ordered In$_{0.5}$Ga$_{0.5}$As in Cmmm, #65 by r2SCAN+D3(BJ) (remark: doubtful: it includes the strain energy of another functional's geometry) => mixing enthalpy with respect to P42/mnm InAs and P42/mnm GaAs 15.21 meV atom⁻¹
ordered In$_{0.25}$Ga$_{0.75}$As in Amm2, #38 by hybrid DFT (HSE06) (remark: doubtful: it includes the strain energy of another functional's geometry) => mixing enthalpy with respect to P42/mnm InAs and P42/mnm GaAs 18.93 meV atom⁻¹